Calculated properties

When SnZrNiS₃ (Cmcm) is calculated with r²SCAN+rVV10, the partial DOS of Ni 3d states at E_F per eV and Ni atom is 0.084, the partial DOS of Zr 4d states at E_F per eV and Zr atom is 0.16, the partial DOS of Sn 5s states at E_F per eV and Sn atom is 0.004, the partial DOS of Sn 5p states at E_F per eV and Sn atom is 0.007 and the partial DOS of S 3p states at E_F per eV and S atom is 0.035.
We ran r²SCAN+rVV10 on Y₆AsP₂Te₃ (C2/m) and found that its partial DOS of Y 4d states at E_F per eV and Y atom is 0.63, its partial DOS of As 4s states at E_F per eV and As atom is 0.004, its partial DOS of As 4p states at E_F per eV and As atom is 0.078, its partial DOS of P 3p states at E_F per eV and P atom is 0.060, its partial DOS of Te 5s states at E_F per eV and Te atom is 0.004 and its partial DOS of Te 5p states at E_F per eV and Te atom is 0.087.
When YCoSi3 (Cmmm) is calculated with r2SCAN, the partial DOS of Y 4d states at E_F per eV and Y atom is 0.56, the partial DOS of Co 3d states at E_F per eV and Co atom is 1.03 and the partial DOS of Si 3p states at E_F per eV and Si atom is 0.24.
We ran r2SCAN on SrRh2Zn (R-3m) and found that its partial DOS of Sr 4d states at E_F per eV and Sr atom is 0.065, its partial DOS of Rh 4d states at E_F per eV and Rh atom is 1.13 and its partial DOS of Zn 3d states at E_F per eV and Zn atom is 0.041.
We ran r2SCAN on Sn₃PdLa₄ (Pmm2) and found that its partial DOS of La 5d states at E_F per eV and La atom is 0.75, its partial DOS of La 4f states at E_F per eV and La atom is 0.070, its partial DOS of Pd 4d states at E_F per eV and Pd atom is 0.13, its partial DOS of Sn 5s states at E_F per eV and Sn atom is 0.013 and its partial DOS of Sn 5p states at E_F per eV and Sn atom is 0.32.
When Ni₂Zr₂As₃ (C2/m) is calculated with r2SCAN, the partial DOS of Zr 4d states at E_F per eV and Zr atom is 0.46, the partial DOS of Ni 3d states at E_F per eV and Ni atom is 0.63, the partial DOS of As 4s states at E_F per eV and As atom is 0.015 and the partial DOS of As 4p states at E_F per eV and As atom is 0.26.
We ran r2SCAN on CaPd5P (P4/mmm) and found that its partial DOS of Ca 3d states at E_F per eV and Ca atom is 0.12, its partial DOS of Pd 4d states at E_F per eV and Pd atom is 0.11 and its partial DOS of P 3p states at E_F per eV and P atom is 0.25.
When RhVH (P4/mmm) is calculated with r2SCAN, the partial DOS of V 3d states at E_F per eV and V atom is 0.82, the partial DOS of Rh 4d states at E_F per eV and Rh atom is 0.29 and the partial DOS of H 1s states at E_F per eV and H atom is 0.008.